Computed values

- triclinic Mo2O2ICl7 (No. 1), (100) biaxial strain, ε = -0.75%: r2SCAN+rVV10 electron effective mass 1.38 m_e
- monoclinic LiNaBi2Te4 (No. 10): mTASK electron effective mass 0.22 m_e
- trigonal Al3GaS4F4 (No. 156): HSEsol electron effective mass 0.35 m_e
- Sc2Te2ClBr (Cm): vdW-DF-cx electron effective mass 1.38 m_e
- hexagonal RuN3O3Br (No. 186): rVV10 (remark: doubtful) electron effective mass 7.11 m_e
- In2Ga3P5 (Imm2): r²SCAN electron effective mass 0.11 m_e
- tetragonal LiIn2AsS2 (No. 119): optB88-vdW electron effective mass 0.09 m_e
- triclinic C17H22B10 (No. 2), at p = 1 GPa: rVV10 (remark: doubtful) electron effective mass 3.87 m_e